TaRu5Si4 (space group P4/mmm), at 8 GPa | DFT (PBEsol) | V/N: 13 Å³ per atom